Calculations on CaGe2P2 (R-3m) ((0001) biaxial strain, ε = -0.8%) with DFT (PBEsol) yield a density of states within about 0.2 eV of the Fermi level of 0.098 states/eV per atom, an energy relative to the unstrained cell of 1.341 meV/atom and a mean in-plane stress, positive in tension of -1.247 GPa.